With rSCAN, we obtain for dibarium silicide (Ba₂Si) (#225) (+0.75% biaxial strain in the (001) plane) (remark: doubtful: the gap is so narrow that the bands may be crossed or inverted) a computed minimum direct energy gap of 0.117 eV.
With DFT-HSE06, we obtain for ordered Si₀.₅Ge₀.₅O₂ (#65) a computed minimum direct energy gap of 4.326 eV.
With GW (G0W0 from PBEsol), we obtain for akimotoite (magnesium metasilicate) (-3% biaxial strain in the (0001) plane, other dimensions held) a computed minimum direct energy gap of 9.285 eV. Measurements on unstrained MgSiO3 (enstatite, Pbca) find a band gap of 8.8 eV (300 K, normal-incidence specular reflectance).
With DFT (LDA), we obtain for PbS₃Zr (#62) (-3.6% biaxial strain in the (010) plane) a computed minimum direct energy gap of 1.048 eV.
With GW (G0W0 from LDA), we obtain for rhombohedral potassium niobium oxide a computed minimum direct energy gap of 4.734 eV.
With HSE06@PBE, we obtain for perovskite sodium metaantimonate (#62) a computed minimum direct energy gap of 2.806 eV. In the lab, NaSbO3 (ilmenite, R-3) shows a band gap of 3.6 eV.
With HSE06@PBE, we obtain for WMoO6 (P21) (+2.25% uniaxial strain along [100]) (remark: doubtful: the cells may differ in a second way, such as a distortion that only some of them made, so their differences needn't come from the stated change) a computed minimum direct energy gap of 3.022 eV.
Calculations on AlIn₂O₆Sc (#146) (+3% uniaxial strain along [1-100]) with SCAN yield a computed minimum direct energy gap of 3.033 eV.
Calculations on ordered MgS₀.₅Se₀.₅ (#160) with SCAN yield a computed minimum direct energy gap of 3.376 eV.
With GW (G0W0 from PBE), we obtain for rock-salt barium monoselenide (-0.75% biaxial strain in the (001) plane) a computed minimum direct energy gap of 3.234 eV. In the lab, unstrained BaSe (NaCl type, Fm-3m) shows a smallest direct gap of 3.66 eV (single crystal, 2 K, direct gap at X point).
With GW (G0W0 from PBE), we obtain for Al₂AsGa₄P₅ (#25) a computed minimum direct energy gap of 2.117 eV.
Calculations on SnPtS4 (P2/m) with GW (G0W0 from PBE) yield a computed minimum direct energy gap of 1.728 eV.